TASK run on C dangling bond (backed by three Si, a C adatom over a second-layer C) with added Cl near the interface of SiO2 on the polar faces of 4H-SiC, 0.4 Å into the amorphous SiO2 from interface 1, the Si face, (0001), of 4H-SiC against SiO2 (remark: one site in one model; a metastable level in HSE06; a lower structure may be missing; the passivant also bonds to other atoms; the defect moves or rebonds away from this site; a nearby site is lower; a lower state of another sort isn't counted; the same calculation in HSE06 missed its lab check) finished: transition level above valence band of 4H-SiC (+2/+1) = 1.42 eV